DFT results

- amorphous InGaZnO4 (a-InGaZnO4), O atom (bonded to 2 In and 1 Ga; 3.80 Å from the defect) at an O vacancy (charge 0; the missing O was bonded to 2 In and 1 Zn; nearest metals In at 1.7 Å, In at 2.0 Å, Zn at 2.6 Å, Ga at 3.4 Å and Ga at 3.7 Å): HSE06 on r2SCAN geometries (remark: such values missed their lab check; a learned potential made the glass) ¹⁷O C_Q 3.58 MHz